{"compound": "glassy Si0.54B0.46O1.18N0.39", "method": "r2SCAN meta-GGA", "remark": "a learned potential made the glass", "static dielectric constant": 4.25}
{"compound": "glassy As6Se94 (at.%)", "method": "r2SCAN meta-GGA", "remark": "a learned potential made the glass", "static dielectric constant": 8.78}
{"compound": "glassy Ge17As20Te63 (at.%)", "method": "r2SCAN with HSE06's shift", "remark": "a learned potential made the glass; this method failed a lab check: Tauc gap, between like materials", "calculated Tauc gap [eV]": 0.736}
{"compound": "glassy (Ta2O5)0.55(ZrO2)0.333(Lu2O3)0.117", "method": "r2SCAN with HSE06's shift", "remark": "a learned potential made the glass", "calculated Tauc gap [eV]": 4.73, "refractive index at 633 nm": 2.110}
{"compound": "glassy (In2O3)0.361(ZnO)0.49(MgO)0.15", "method": "r2SCAN meta-GGA", "remark": "a learned potential made the glass", "static dielectric constant": 14.2}
{"compound": "amorphous Si50S50", "method": "r2SCAN+rVV10", "remark": "a learned potential made the glass", "density [g/cm³]": 1.972, "Young's modulus [GPa]": 31.6, "mean coordination": 3.01, "mean bond length [Å]": 2.218, "formation energy [eV/atom]": -0.383}
{"compound": "amorphous As6Ag5Se89", "method": "r2SCAN+rVV10", "remark": "a learned potential made the glass", "density [g/cm³]": 4.539, "Young's modulus [GPa]": 14.5, "mean coordination": 2.30, "mean bond length [Å]": 2.427, "formation energy [eV/atom]": 0.0736}
{"compound": "amorphous La51Al33Hf16 oxynitride with 47% N", "method": "r2SCAN with HSE06's shift", "remark": "a learned potential made the glass", "calculated Tauc gap [eV]": 3.43, "refractive index at 633 nm": 2.258}
{"compound": "glassy In2O3–ZnO–SnO2 (28.2 mol% In2O3, 52.6 mol% ZnO, 19.2 mol% SnO2)", "method": "r2SCAN+rVV10", "remark": "a learned potential made the glass", "density [g/cm³]": 6.332, "Young's modulus [GPa]": 107, "mean coordination of the cations": 5.07, "mean bond length [Å]": 2.086, "formation energy [eV/atom]": -1.69}
{"compound": "glassy (SiO2)0.7(ZnO)0.3", "method": "r2SCAN+rVV10", "remark": "a learned potential made the glass", "density [g/cm³]": 2.889, "Young's modulus [GPa]": 59.8, "mean coordination of the cations": 3.94, "mean bond length [Å]": 1.721, "formation energy [eV/atom]": -2.62}
{"compound": "glassy (SiO2)0.571(Al2O3)0.257(Ta2O5)0.171", "method": "HSE06 hybrid DFT", "remark": "a learned potential made the glass", "calculated gap with tail states [eV]": 4.99}
{"compound": "glassy (SiO2)0.565(Al2O3)0.13(TiO2)0.249(ZrO2)0.056", "method": "r2SCAN with HSE06's shift", "remark": "a learned potential made the glass", "calculated Tauc gap [eV]": 4.54, "refractive index at 633 nm": 1.690}